formula & case & functional & remark & solute segregation energy, referenced to a substitutional site in bulk NiSi2 (negative values favour segregation) [eV] \\
\hline
aluminum substituted for nickel at the Σ11 (113)[1-10] symmetrical tilt grain boundary in fluorite-structured NiSi2 & replacing nickel 1.9 Å from the grain-boundary plane, one solute atom for every 0.72 nm² & DFT-r2SCAN & not checked against measurements & -0.46 \\